DFT results

Task: estimate the r²SCAN result for cristobalite-type PNO (I212121).
Answer: softest optical mode frequency at q = 0 (negative if unstable) 229.3 1/cm, average lattice thermal conductivity at 300 K 58.19 W m⁻¹ K⁻¹ and isotropic average of the lattice thermal conductivity tensor at 300 K in the absence of isotopic disorder 58.26 W m⁻¹ K⁻¹

Q: What does PBEsol give for SrLaCdIn (F-43m)?
A: The calculated band-gap energy is 0.00 eV.

Q: What does HSE06+D3(BJ) give for ordered Zr0.5Ti0.5Se3 (Pm)?
A: The calculated band-gap energy is 0.33 eV.

Q: What does LDA give for CaNi2InZn2 (P-3m1)?
A: The average volume per atom is 16.4 Å3/atom.

Q: What does WC give for LuSi (Cmcm)?
A: The calculated band-gap energy is 0.00 eV.
Measurements on LuSi (Cmcm) find a band gap of 0 eV (metallic, no gap).

Q: What does PET-OMat-S (machine-learned potential) give for Ni2Ga2Sn (P-3m1)?
A: The Voigt–Reuss–Hill shear modulus is 42.19 GPa, the Hill-averaged Young's modulus is 111.8 GPa, the single-crystal elastic constant C11 is 155.5 GPa, the single-crystal elastic constant C12 is 82.91 GPa, the single-crystal elastic constant C13 is 64.49 GPa and the single-crystal elastic constant C33 is 226.6 GPa.

Task: estimate the PBEsol result for AgCu2Al (I-4m2).
Answer: average volume per atom 13.4 Å3/atom

Task: estimate the r2SCAN+rVV10 result for FeCu5Pt2 (I4/mmm) (remark: not the ground state; doubtful: it includes the strain energy of another functional's geometry).
Answer: formation energy per atom -0.13 eV atom⁻¹